Calculated properties

| crystal | functional | calculated band gap with spin-orbit coupling [eV] |
|---|---|---|
| huangite (CaAl₆S₄O₂₈H₁₂) | HSE | 7.95 |